First-principles data

With LDA, we obtain for Pca21-phase Hf0.5Zr0.5O2 with silicon on 6.25% of its cation sites and charge-uncompensated vacancies on 1.56% of its O sites (fully relaxed at zero stress, one Hf15Zr15Si2O63 special quasirandom structure, uniform switching path that exchanges the polar and spacer layers) (remark: the same calculation in r2SCAN+rVV10 missed its lab check; real films switch at far lower fields) an ideal coercive field from the steepest point of the switching energy profile, forward of 28.2 MV/cm and an Ec,int from the path's maximum slope, backward direction of 13.6 MV/cm.
Calculations on La-doped polar orthorhombic HfO2 (Pca2₁) with La on 6.25% of cation sites and charge-compensating vacancies on 1.56% of O sites (biaxially strained (0%) (111) film, single Hf30La2O63 SQS, coherent polarization reversal through the tetragonal structure) with r2SCAN+rVV10 (remark: this method missed its lab check; the tetragonal structure is distorted; real films switch at far lower fields) yield an ideal coercive field from the steepest point of the switching energy profile, forward of 20.4 MV/cm and an Ec,int from the path's maximum slope, backward direction of 9.2 MV/cm.
Calculations on orthorhombic Pca2_1 ZrO2:Ca (3.12% of cation sites) with compensating vacancies on 1.56% and additional uncompensated vacancies on 3.12% of the O sites (zero stress, single Zr31CaO61 SQS, homogeneous polarization switching via the tetragonal phase) with LDA (remark: the same calculation in r2SCAN+rVV10 missed its lab check; real films switch at far lower fields) yield an ideal coercive field from the steepest point of the switching energy profile, forward of 9.7 MV/cm and an Ec,int from the path's maximum slope, backward direction of 7.8 MV/cm.
Calculations on polar orthorhombic (Pca2_1) Hf0.5Zr0.5O2, Al on 3.12% of cation sites, Sc on 3.12% of cation sites, compensating O vacancies on 1.56% of O sites (fully relaxed at zero stress, one Hf15Zr15AlScO63 special quasirandom structure, uniform switching path that exchanges the polar and spacer layers) with r2SCAN+rVV10 (remark: this method missed its lab check; another path to the same state is lower; real films switch at far lower fields) yield an ideal coercive field from the steepest point of the switching energy profile, forward of 15.8 MV/cm and an Ec,int from the path's maximum slope, backward direction of 11.8 MV/cm.
Calculations on polar orthorhombic (Pca21) ZrO2 with Er on 6.25% of the cation sites and compensating vacancies on 1.56% of the O sites ((001) film at +2% biaxial strain, one quasi-random Zr30Er2O63 cell, uniform polarization reversal with the polar and spacer layers swapping roles) with r2SCAN+rVV10 (remark: this method missed its lab check; the path passes a structure below both polar states; probably an upper bound; real films switch at far lower fields) yield an ideal coercive field from the steepest point of the switching energy profile, forward of 24.0 MV/cm and an Ec,int from the path's maximum slope, backward direction of 22.8 MV/cm.
Calculations on polar orthorhombic (Pca2_1) ZrO2, La on 3.12% of cation sites, Sc on 3.12% of cation sites, compensating O vacancies on 1.56% of O sites (zero stress, single Zr30LaScO63 SQS, homogeneous polarization switching via the tetragonal phase) with r2SCAN+rVV10 (remark: this method missed its lab check; real films switch at far lower fields) yield an ideal coercive field from the steepest point of the switching energy profile, forward of 8.6 MV/cm and an Ec,int from the path's maximum slope, backward direction of 4.6 MV/cm.
Calculations on polar o-phase HfO2 (Pca21, No. 29) with anion-site fractions of 3.12% N and 3.12% H (free of stress, Hf32O60N2H2 per cell, coherent 180° polarization switching through the tetragonal (t) phase) with r²SCAN (remark: the same calculation in r2SCAN+rVV10 missed its lab check; real films switch at far lower fields) yield an ideal coercive field from the steepest point of the switching energy profile, forward of 18.1 MV/cm and an Ec,int from the path's maximum slope, backward direction of 13.6 MV/cm.
Calculations on Li-Ga co-doped wurtzite ZnO with 16.7% Li and 16.7% Ga on the cation sites (zero external stress, single Zn32Li8Ga8O48 SQS cell, concerted ferroelectric switching via layered hexagonal geometry) with GGA-PBEsol (remark: the same calculation in r2SCAN+rVV10 missed its lab check; real films switch at far lower fields) yield an ideal coercive field from the steepest point of the switching energy profile, forward of 14.5 MV/cm and an Ec,int from the path's maximum slope, backward direction of 14.9 MV/cm.
Calculations on polar orthorhombic (Pca21) HfO2 with Gd on 6.25% of the cation sites and compensating vacancies on 1.56% of the O sites ((001) film at 0% biaxial strain, one quasi-random Hf30Gd2O63 cell, uniform polarization reversal with the polar and spacer layers swapping roles) with r²SCAN (remark: the same calculation in r2SCAN+rVV10 missed its lab check; real films switch at far lower fields) yield an ideal coercive field from the steepest point of the switching energy profile, forward of 16.0 MV/cm and an Ec,int from the path's maximum slope, backward direction of 16.1 MV/cm.
With LDA, we obtain for Ca-Zr co-doped wurtzite AlN with 8.33% Ca and 8.33% Zr on the cation sites (film orientation (0001), biaxial strain 0%, one Al40Ca4Zr4N48 SQS, switching path: uniform, via layered hexagonal) (remark: the same calculation in r2SCAN+rVV10 missed its lab check; real films switch at far lower fields) an ideal coercive field from the steepest point of the switching energy profile, forward of 29.0 MV/cm and an Ec,int from the path's maximum slope, backward direction of 27.6 MV/cm.
With r²SCAN, we obtain for Ga-doped polar orthorhombic Hf0.75Zr0.25O2 (Pca2₁) with Ga on 12.5% of cation sites and charge-compensating vacancies on 3.12% of O sites (cell relaxed to zero stress, single Hf21Zr7Ga4O62 SQS, all units switched together through Pbcm, oxygen penetrating the cation planes) (remark: the same calculation in r2SCAN+rVV10 missed its lab check; includes an atom's hop to another site; real films switch at far lower fields) an ideal coercive field from the steepest point of the switching energy profile, forward of 18.7 MV/cm and an Ec,int from the path's maximum slope, backward direction of 14.8 MV/cm.
Calculations on polar orthorhombic (Pca21) Hf0.5Zr0.5O2 with Lu on 6.25% of the cation sites and compensating vacancies on 1.56% of the O sites ((001) film at 0% biaxial strain, one quasi-random Hf15Zr15Lu2O63 cell, uniform polarization reversal through the tetragonal structure) with r2SCAN+rVV10 (remark: this method missed its lab check; real films switch at far lower fields) yield an ideal coercive field from the steepest point of the switching energy profile, forward of 11.1 MV/cm and an Ec,int from the path's maximum slope, backward direction of 9.1 MV/cm.
With r2SCAN+rVV10, we obtain for Al- and V-codoped o-HfO2 (Pca2₁), Al at 3.12% and V at 3.12% of the cation sublattice (fully relaxed at zero stress, one Hf30AlVO64 special quasirandom structure, uniform switching path that exchanges the polar and spacer layers) (remark: this method missed its lab check; real films switch at far lower fields) an ideal coercive field from the steepest point of the switching energy profile, forward of 11.2 MV/cm and an Ec,int from the path's maximum slope, backward direction of 10.7 MV/cm.
Calculations on polar orthorhombic (Pca21) ZrO2 ((101) orientation, +2% biaxial strain, uniform P reversal, SA pathway (O across the cation planes) via Pbcm) with r2SCAN+rVV10 (remark: this method missed its lab check; real films switch at far lower fields) yield an ideal coercive field from the steepest point of the switching energy profile, forward of 15.8 MV/cm and an Ec,int from the path's maximum slope, backward direction of 15.8 MV/cm.
Calculations on Pca2₁ ZrO2 with 3.12% La on cation sites and 1.56% H on anion sites (fully relaxed at zero stress, one Zr31LaO63H special quasirandom structure, uniform switching path that exchanges the polar and spacer layers) with r²SCAN (remark: the same calculation in r2SCAN+rVV10 missed its lab check; real films switch at far lower fields) yield an ideal coercive field from the steepest point of the switching energy profile, forward of 10.2 MV/cm and an Ec,int from the path's maximum slope, backward direction of 8.7 MV/cm.
Calculations on Pca2₁ Hf0.5Zr0.5O2 with 3.12% La on cation sites and 1.56% F on anion sites (fully relaxed at zero stress, one Zr16Hf15LaO63F special quasirandom structure, uniform switching path that exchanges the polar and spacer layers) with r2SCAN+rVV10 (remark: this method missed its lab check; another path to the same state is lower; real films switch at far lower fields) yield an ideal coercive field from the steepest point of the switching energy profile, forward of 15.2 MV/cm and an Ec,int from the path's maximum slope, backward direction of 13.1 MV/cm.
With r2SCAN+rVV10, we obtain for Sr-doped polar orthorhombic ZrO2 (Pca2₁) with Sr on 6.25% of cation sites and charge-compensating vacancies on 3.12% of O sites (Zr30Sr2O62 SQS (one configuration), (111) film strained biaxially by -2%, collective polarization reversal, anions crossing the cation planes, Pbcm-mediated) (remark: this method missed its lab check; real films switch at far lower fields) an ideal coercive field from the steepest point of the switching energy profile, forward of 13.1 MV/cm and an Ec,int from the path's maximum slope, backward direction of 15.4 MV/cm.
With LDA, we obtain for polar orthorhombic (Pca21) ZrO2 with uncompensated vacancies on 3.12% of the O sites ((001) film at 0% biaxial strain, Zr32O62 cell, uniform polarization reversal through the tetragonal structure) (remark: the same calculation in r2SCAN+rVV10 missed its lab check; real films switch at far lower fields) an ideal coercive field from the steepest point of the switching energy profile, forward of 11.6 MV/cm and an Ec,int from the path's maximum slope, backward direction of 11.5 MV/cm.
Calculations on polar o-phase HfO2 (Pca21, No. 29) with S at an anion-site fraction of 6.25% (polar–spacer layer exchange pathway, uniform ferroelectric switching in a Hf32O60S4 supercell at zero stress) with GGA-PBEsol (remark: the same calculation in r2SCAN+rVV10 missed its lab check; real films switch at far lower fields) yield an ideal coercive field from the steepest point of the switching energy profile, forward of 14.9 MV/cm and an Ec,int from the path's maximum slope, backward direction of 15.1 MV/cm.
With r2SCAN+rVV10, we obtain for Hf0.5Zr0.5O2 in the polar orthorhombic phase (space group Pca2_1, No. 29) with uncompensated V_O on 3.12% of O sites (biaxially strained (+2%) (111) film, single Hf16Zr16O62 SQS, coherent polarization reversal through the tetragonal structure) (remark: this method missed its lab check; the tetragonal structure is distorted; real films switch at far lower fields) an ideal coercive field from the steepest point of the switching energy profile, forward of 12.4 MV/cm and an Ec,int from the path's maximum slope, backward direction of 14.5 MV/cm.
Calculations on cerium-doped ZrO2 in the polar Pca2_1 phase, Ce on 12.5% of cation sites ((001) epitaxial film, biaxial strain of +2%, alloy modelled by one Zr28Ce4O64 SQS, spatially uniform switching where the spacer layers turn polar and the polar layers turn into spacers) with r2SCAN+rVV10 (remark: this method missed its lab check; the path passes a structure below both polar states; real films switch at far lower fields) yield an ideal coercive field from the steepest point of the switching energy profile, forward of 16.4 MV/cm and an Ec,int from the path's maximum slope, backward direction of 18.3 MV/cm.
With r2SCAN+rVV10, we obtain for Ba-doped polar orthorhombic Hf0.5Zr0.5O2 (Pca2₁) with Ba on 3.12% of cation sites and charge-compensating vacancies on 1.56% of O sites (Zr16Hf15BaO63 SQS (one configuration), (001) film strained biaxially by +1%, collective polarization reversal, anions crossing the cation planes, Pbcm-mediated) (remark: this method missed its lab check; real films switch at far lower fields) an ideal coercive field from the steepest point of the switching energy profile, forward of 16.1 MV/cm and an Ec,int from the path's maximum slope, backward direction of 16.0 MV/cm.
Calculations on Mg-Sn co-doped wurtzite GaN with 8.33% Mg and 8.33% Sn on the cation sites (zero external stress, single Ga40Mg4Sn4N48 SQS cell, concerted ferroelectric switching via layered hexagonal geometry) with r2SCAN+rVV10 (remark: this method missed its lab check; real films switch at far lower fields) yield an ideal coercive field from the steepest point of the switching energy profile, forward of 35.7 MV/cm and an Ec,int from the path's maximum slope, backward direction of 34.4 MV/cm.
With r2SCAN+rVV10, we obtain for wurtzite AlN with Ca on 25% of the cation sites and Ge on 25% of the cation sites (stress-free, one quasi-random Al24Ca12Ge12N48 cell, uniform polarization reversal through the layered hexagonal structure) (remark: this method missed its lab check; real films switch at far lower fields) an ideal coercive field from the steepest point of the switching energy profile, forward of 35.6 MV/cm and an Ec,int from the path's maximum slope, backward direction of 32.9 MV/cm.
Calculations on polar o-phase ZrO2 (Pca21, No. 29) with anion-site fractions of 1.56% N and 1.56% H (free of stress, Zr32O62NH per cell, coherent 180° polarization switching through the tetragonal (t) phase) with r²SCAN (remark: the same calculation in r2SCAN+rVV10 missed its lab check; real films switch at far lower fields) yield an ideal coercive field from the steepest point of the switching energy profile, forward of 9.9 MV/cm and an Ec,int from the path's maximum slope, backward direction of 9.5 MV/cm.
With GGA-PBEsol, we obtain for Sc-doped polar orthorhombic HfO2 (Pca2₁) with Sc on 6.25% of cation sites and charge-compensating vacancies on 1.56% of O sites ((001) epitaxial film, biaxial strain of -2%, alloy modelled by one Hf30Sc2O63 SQS, spatially uniform switching where the spacer layers turn polar and the polar layers turn into spacers) (remark: the same calculation in r2SCAN+rVV10 missed its lab check; real films switch at far lower fields) an ideal coercive field from the steepest point of the switching energy profile, forward of 15.0 MV/cm and an Ec,int from the path's maximum slope, backward direction of 14.0 MV/cm.
With LDA, we obtain for Be-Si co-doped wurtzite AlN with 8.33% Be and 8.33% Si on the cation sites (zero external stress, single Al40Be4Si4N48 SQS cell, concerted ferroelectric switching via layered hexagonal geometry) (remark: the same calculation in r2SCAN+rVV10 missed its lab check; real films switch at far lower fields) an ideal coercive field from the steepest point of the switching energy profile, forward of 27.0 MV/cm and an Ec,int from the path's maximum slope, backward direction of 27.4 MV/cm.
With r2SCAN+rVV10, we obtain for polar orthorhombic (Pca21) HfO2 with Y on 6.25% of the cation sites and compensating vacancies on 1.56% of the O sites ((111) film at -2% biaxial strain, one quasi-random Hf30Y2O63 cell, uniform polarization reversal with the polar and spacer layers swapping roles) (remark: this method missed its lab check; real films switch at far lower fields) an ideal coercive field from the steepest point of the switching energy profile, forward of 12.0 MV/cm and an Ec,int from the path's maximum slope, backward direction of 10.6 MV/cm.
With r2SCAN+rVV10, we obtain for Ca-Zr co-doped wurtzite GaN with 8.33% Ca and 8.33% Zr on the cation sites (film orientation (0001), biaxial strain +2%, one Ga40Ca4Zr4N48 SQS, switching path: uniform, via layered hexagonal) (remark: this method missed its lab check; real films switch at far lower fields) an ideal coercive field from the steepest point of the switching energy profile, forward of 28.3 MV/cm and an Ec,int from the path's maximum slope, backward direction of 27.6 MV/cm.
Calculations on Mg-Ge co-doped wurtzite GaN with 8.33% Mg and 8.33% Ge on the cation sites (zero external stress, single Ga40Mg4Ge4N48 SQS cell, concerted ferroelectric switching via layered hexagonal geometry) with LDA (remark: the same calculation in r2SCAN+rVV10 missed its lab check; real films switch at far lower fields) yield an ideal coercive field from the steepest point of the switching energy profile, forward of 40.4 MV/cm and an Ec,int from the path's maximum slope, backward direction of 40.1 MV/cm.
With r²SCAN, we obtain for Mg-W co-doped wurtzite GaN with 12.5% Mg and 4.17% W on the cation sites (zero external stress, single Ga40Mg6W2N48 SQS cell, concerted ferroelectric switching via layered hexagonal geometry) (remark: the same calculation in r2SCAN+rVV10 missed its lab check; real films switch at far lower fields) an ideal coercive field from the steepest point of the switching energy profile, forward of 31.2 MV/cm and an Ec,int from the path's maximum slope, backward direction of 31.8 MV/cm.
With LDA, we obtain for titanium-doped HfO2 in the polar Pca2_1 phase, Ti on 6.25% of cation sites ((001) epitaxial film, biaxial strain of +2%, alloy modelled by one Hf30Ti2O64 SQS, spatially uniform switching where the spacer layers turn polar and the polar layers turn into spacers) (remark: the same calculation in r2SCAN+rVV10 missed its lab check; probably an upper bound; real films switch at far lower fields) an ideal coercive field from the steepest point of the switching energy profile, forward of 35.7 MV/cm and an Ec,int from the path's maximum slope, backward direction of 29.6 MV/cm.